First-principles data

1. BaSrMn2O6 [#187], +2.4% [1-100] uniaxial strain, lateral dimensions fixed: GGA-PBE (remark: not the ground state) net magnetization 0.60 μB/atom
2. fcc Ni: GGA-PBE (remark: doubtful) net magnetization 0.00 μB/atom; vs expt.: saturation moment per atom = 0.6 μB (fcc)
3. NaMn3F7 [Imma]: PBE+U net magnetization 0.00 μB/atom
4. WTi3O8 [#21], (010) plane strained biaxially by +3%, remaining dimensions unchanged: GGA-PBEsol net magnetization 0.09 μB/atom
5. Fe2RhCo [P4/mmm], +1.12% shear strain between [100] and [001]: GGA-PBEsol net magnetization 2.14 μB/atom
6. Sr2MnSi2O8 [#100]: r²SCAN net magnetization 0.23 μB/atom
7. Ru7Pt [#229]: GGA-PBEsol net magnetization 0.42 μB/atom
8. SrSnCrNbO6 [#216]: r²SCAN (remark: not the ground state) net magnetization 0.30 μB/atom
9. LiSrTiH6 [#216], -1% [111] uniaxial strain: RPBE net magnetization 0.11 μB/atom
10. SbVS4 [#187]: DFT-LDA net magnetization 0.08 μB/atom
11. C14 Laves phase TiFe2 [#194]: WC net magnetization 0.38 μB/atom
12. MnPdCoNi5 [Pmm2]: LAK net magnetization 1.21 μB/atom
13. BaSrV2O6 [#187]: GGA-PBE net magnetization 0.04 μB/atom
14. GeCr3MnO7 [#173]: PBE+U net magnetization 0.00 μB/atom
15. MnNiAlSn [#216]: AM05 net magnetization 0.88 μB/atom
16. Y2Ni3Ge4 [Cmce]: GGA-PBE net magnetization 0.00 μB/atom
17. ZrTi2CrC4 [#12]: r²SCAN net magnetization 0.22 μB/atom
18. rutile VO2 [P42/mnm]: AM05 net magnetization 0.32 μB/atom
19. MnRhCuSn [F-43m], at 15 GPa: GGA-PBE net magnetization 0.88 μB/atom
20. GdY3V4O16 [#21]: PBE+U net magnetization 0.29 μB/atom
21. TiCo [#221]: r²SCAN (remark: doubtful) net magnetization 0.43 μB/atom
22. ZrWNi [#74], ferromagnetic: GGA-PBEsol net magnetization 0.00 μB/atom
23. Mn2BiCl [#156], at 3 GPa: PBEsol+U net magnetization 0.00 μB/atom
24. L10 FePd: WC net magnetization 1.62 μB/atom; vs expt.: FePd (disordered fcc, Fm-3m): saturation moment per atom = 1.5 μB (298 K, atomically disordered)
25. MnCu3N [#123]: GGA-PBEsol (remark: not the ground state) net magnetization 0.59 μB/atom
26. FePdB2 [#38]: r²SCAN net magnetization 0.46 μB/atom
27. Mn6ZnGeC2 [P4/mmm]: GGA-PBE net magnetization 0.77 μB/atom
28. Ti2YScO6 [P3m1], at 1.5 GPa: SCAN net magnetization 0.20 μB/atom
29. MoVS2Te2 [P3m1]: DFT-LDA net magnetization 0.10 μB/atom
30. LiEuGdTe3 [#62]: PBE+U net magnetization 0.00 μB/atom
31. CoNiPBr [P3m1]: r²SCAN net magnetization 0.54 μB/atom
32. MgAgAs-type ErNiSb: SCAN net magnetization 1.00 μB/atom